DFT results

When a complex of substitutional Be and substitutional Mg (BeC–MgC) in cubic C (carbon) (Fd-3m) (charge +1, spin 1/2, about Cs symmetry, nucleus: C with 4 C at 1.53 to 1.54 Å, 2.38 Å from the atom with the most spin, mean of 2 alike) is calculated with HSE06, the principal ¹³C hyperfine value (smallest in size) is 17.2 MHz, the principal ¹³C hyperfine value (middle in size) is 17.4 MHz, the principal ¹³C hyperfine value (largest in size) is 32.8 MHz and the core-polarization part of the isotropic ¹³C hyperfine coupling is -5.11 MHz.
When a complex of a Cl atom occupying a C lattice site and a vanadium atom occupying a Si lattice site in 4H-silicon carbide (4H polytype, charge -1, spin 3/2, on the hexagonal site of C and the hexagonal site of Si, about Cs symmetry, nucleus: C with 4 Si at 1.87 to 1.89 Å, 3.3 Å from the atom with the most spin) is calculated with HSE06, the principal ¹³C hyperfine value (smallest in size) is 5.10 MHz, the principal ¹³C hyperfine value (middle in size) is 5.15 MHz, the principal ¹³C hyperfine value (largest in size) is 8.41 MHz and the core-polarization part of the isotropic ¹³C hyperfine coupling is -0.51 MHz.